According to rVV10, Mg₂MnI₃Br₃ [P1] has a V/N of 30.9 Å³ per atom. At the DFT-LDA level, a neutral Ag vacancy in CsAgSiAs2 [C2/m] (30-atom cell) (remark: doubtful) shows a net μ_spin per cell of 0.002 Bohr magnetons and a largest on-site spin moment of 0.000 Bohr magnetons.